Computed values

one-shot HSE06 on r2SCAN+rVV10 orbitals and geometries predicts that an unsupported (111) nanosheet comprising 6 cationic layers of orthorhombic Pca21-Hf<sub>0.5</sub>Zr<sub>0.5</sub>O<sub>2</sub> (polar axis c, Hf and Zr in alternate planes, with 1 × (OH⁻ added on the positive face and H⁺ added on the negative face), doped with 2 Gd for Hf and 1 O vacancy per 45 Å² cell, dopants in the outermost cation layer at the polarization's positive face) (remark: the same calculation in r2SCAN+rVV10 missed its lab check; includes a lasting rearrangement of the host; the doped film is only metastable with the dopants in the middle) has a dopant segregation energy relative to the middle of the slab (negative = favorable) of -1.176 eV per Gd.

r2SCAN+rVV10 gives an unsupported (010) nanosheet comprising 6 cationic layers of orthorhombic Pca21-HfO<sub>2</sub> (polar axis c, 2×1 cell, bare, doped with 2 Gd for Hf and 1 O vacancy per 53 Å² cell, dopants in the outermost cation layer at the face with the higher vacuum level before doping) (remark: this method missed its lab check; includes the doped film's leaving its phase with the dopants in the middle) a dopant segregation energy relative to the middle of the slab (negative = favorable) of 0.164 eV per Gd.